crystal	symmetry	system	functional	¹⁷O quadrupolar coupling constant CQ [MHz]	Voronoi atomic spin population ρ [electrons]
α-quartz SiO2	-	interstitial N, charge 0, spin 1/2, about C1 symmetry, nucleus: O with 2 Si at 1.60 to 1.61 Å, 2.65 Å from the atom with the most spin	r2SCAN on HSE06 geometries	-5.45	0.010
monoclinic HfO2	P2_1/c, monoclinic	C substituting for O adjacent to an O vacancy, charge -1, spin 1/2, on the O site with 4 Hf at a mean 2.20 Å and the O site with 3 Hf at a mean 2.08 Å, about C1 symmetry, nucleus: O with 4 Hf at 2.10 to 2.26 Å, 2.1 Å from the atom with the most spin	r2SCAN on HSE06 geometries	-0.79	0.013